Calculated properties

Calculations on randomly placed Ga atoms on Al sites in NiAl (Pm-3m) (6.1 per 100 lattice sites, or 12% of the Al sites) with PBEsol yield a typical spacing from one gallium atom to the closest other gallium atom of 3.66 Å, a typical separation of Ga from its nearest Al neighbour of 2.86 Å, a typical separation of Ga from its nearest Ni neighbour of 2.48 Å, a typical spacing from one aluminum atom to the closest other aluminum atom of 2.86 Å, a typical separation of Al from its nearest Ni neighbour of 2.47 Å and a typical spacing from one nickel atom to the closest other nickel atom of 2.86 Å.